{"formula": "GaAl5", "sg": "Cmmm", "xc": "r²SCAN", "450 nm reflectance [%]": 91, "550 nm reflectance [%]": 90, "633 nm reflectance [%]": 88, "650 nm reflectance [%]": 87}
{"formula": "Y2Pt3Zn", "sg": "P63/mmc", "xc": "r²SCAN", "interband contribution to ε_2 at 3 eV": 13, "interband contribution to ε_2 at 5 eV": 7.2}
{"formula": "Tl3LaAc2Te6", "sg": "C2/m", "xc": "r2SCAN+rVV10", "Ac 6d orbital occupancy per atom": 1.9, "Ac 5f orbital occupancy per atom": 0.4, "normalized first moment of the occupied Ac 5f projected density of states about the VBM [eV]": -2.89, "Te 5s orbital occupancy per atom": 1.7, "normalized first moment of the occupied Te 5s projected density of states about the VBM [eV]": -10.41, "Te 5p orbital occupancy per atom": 4.5}
{"formula": "TiZn3Ga3", "sg": "R-3m", "xc": "r²SCAN", "average Bader charge of Ti [e]": 1.19, "average Bader charge of Zn [e]": -0.13, "average Bader charge of Ga [e]": -0.26}
{"formula": "NbV5Ru6", "sg": "Cmmm", "xc": "r²SCAN", "Bader volume averaged over Nb sites [Å³]": 12.6, "Bader volume averaged over V sites [Å³]": 9.5, "Bader volume averaged over Ru sites [Å³]": 17.8}
{"formula": "Ta2PdGa3", "sg": "P63/mmc", "xc": "r²SCAN", "ρλ product along the least favorable axis [×10⁻¹⁶ Ω m²]": 29.4}
{"formula": "TiTaFeRu", "sg": "P4mm", "xc": "r²SCAN", "wavelength at the reflectance minimum [nm]": 460, "minimum reflectance of the dip [%]": 53}
{"formula": "LiAgPb2Br6", "sg": "R3", "xc": "r2SCAN+rVV10 shifted to the HSE06 gap", "n_o(589 nm)": 2.22, "refractive index n_c at 589 nm": 2.17}